DFT results

VIr2Te3Se3 (Cm) by N12 (remark: doubtful: it includes the strain energy of another functional's geometry) -> E_mix (ref. VIr2Te6 and VIr2Se6, both C2/m) 20.95 meV atom⁻¹